Calculated properties

Formula; Symmetry; System; Method; Result
orthorhombic NbCo₂B₄; Immm; -; HISS; N(E) within ~0.2 eV of E_F 0.182 states/eV per atom
tetragonal TiPd₅Si; P4/mmm; -; LDA (VWN); N(E) within ~0.2 eV of E_F 0.464 states/eV per atom
NiSbSn; R-3m; -0.5% biaxial strain in the (0001) plane; rSCAN; N(E) within ~0.2 eV of E_F 0.490 states/eV per atom
YMn2B6; Immm; -; PBEsol; "N(E) within ~0.2 eV of E_F 0.408 states/eV per atom; spin polarization near the Fermi level 12.94 %; maximum atom-resolved spin moment 0.585 μB"